Computed values

| Compound | System | Method | Remark | Lowest-energy charge state over the entire In0.5Ga0.5As bandgap [e] |
|---|---|---|---|---|
| interstitial H near the interface of Al2O3 on As-terminated In0.5Ga0.5As(001) | 5.0 Å into the amorphous Al2O3 from interface 1, the upper As-terminated (001) face of In0.5Ga0.5As against Al2O3, bonded to 1 O at charge +1, bonded to 2 Al at charge -1 | r2SCAN | one site in one model; shallow levels aren't counted; its depth differs with its charge | -1 |